| Crystal | Space group | Case | Theory | Remark | Result |
|---|---|---|---|---|---|
| TaCr2BC | Pmc21 | - | DFT (LDA) | - | density of electronic states g(E) within roughly 0.2 eV on either side of the Fermi level 0.812 states/eV per atom |
| Zn5Mo | P-62m | - | optB88-vdW | - | density of electronic states g(E) within roughly 0.2 eV on either side of the Fermi level 0.490 states/eV per atom |
| GaPt2PdSc4 | R-3m | uniaxial strain ε = +0.75% along [0001] | HISS | - | density of electronic states g(E) within roughly 0.2 eV on either side of the Fermi level 0.455 states/eV per atom |
| Ni2CoAl3 | P4/mmm | on the lattice of Pt2CoAl3 | DFT-PBEsol | - | density of electronic states g(E) within roughly 0.2 eV on either side of the Fermi level 0.485 states/eV per atom; Hill-averaged shear modulus GH 57.06 GPa; Hill Young's modulus EH 142.1 GPa; c11 195.8 GPa; c12 32.32 GPa; c13 75.40 GPa |
| YRh2B2C | I4/mmm | at 10 GPa | hybrid DFT (HSE06) | - | density of electronic states g(E) within roughly 0.2 eV on either side of the Fermi level 0.211 states/eV per atom |
| CrB-type scandium monosilicide | - | external pressure of 2 GPa | DFT (r2SCAN) | - | density of electronic states g(E) within roughly 0.2 eV on either side of the Fermi level 0.478 states/eV per atom; average band velocity magnitude at EF 4.650 10⁵ m/s |
| ZnNi3Y2Ge4 | P-4m2 | external pressure of 16 GPa | DFT (r2SCAN) | - | density of electronic states g(E) within roughly 0.2 eV on either side of the Fermi level 0.299 states/eV per atom |
| NiCoCaGe2 | I-4m2 | -1% isotropic strain within the (001) plane | hybrid DFT (HSE06) | - | density of electronic states g(E) within roughly 0.2 eV on either side of the Fermi level 0.375 states/eV per atom; spin polarisation near the Fermi level 5.91 %; highest spin magnetic moment among all atomic sites 1.593 Bohr magnetons |
| WCrNi | Imma | +2% biaxial strain in the (010) plane, other dimensions held | optPBE-vdW | - | density of electronic states g(E) within roughly 0.2 eV on either side of the Fermi level 1.243 states/eV per atom; strain energy per atom 17.75 meV atom⁻¹; average in-plane stress (tensile positive) 10.68 GPa |
| NiCoGe2Si2 | R3m | external pressure of 7.5 GPa | DFT-PBEsol | - | density of electronic states g(E) within roughly 0.2 eV on either side of the Fermi level 0.192 states/eV per atom |
| Sc4AgNi2Cd | R-3m | on the lattice of Sc4AgNi2Zn | BLYP | - | density of electronic states g(E) within roughly 0.2 eV on either side of the Fermi level 0.759 states/eV per atom |
| CoRuWSi3 | Pmm2 | - | hybrid DFT (HSE06) | - | density of electronic states g(E) within roughly 0.2 eV on either side of the Fermi level 0.278 states/eV per atom |
| PbHg2Te3 | P-3m1 | - | hybrid DFT (HSE06) | - | density of electronic states g(E) within roughly 0.2 eV on either side of the Fermi level 0.220 states/eV per atom |
| Al5SiS4 | I4/m | at 12 GPa | DFT (LDA) | - | density of electronic states g(E) within roughly 0.2 eV on either side of the Fermi level 0.255 states/eV per atom |
| Zn6NSbBi2 | Fm-3m | - | DFT-PBEsol | doubtful | density of electronic states g(E) within roughly 0.2 eV on either side of the Fermi level 0.471 states/eV per atom |
| CuCoRu6 | Pm-3 | - | DFT (LDA) | - | density of electronic states g(E) within roughly 0.2 eV on either side of the Fermi level 1.335 states/eV per atom; spin polarisation near the Fermi level 6.45 %; highest spin magnetic moment among all atomic sites 1.317 Bohr magnetons |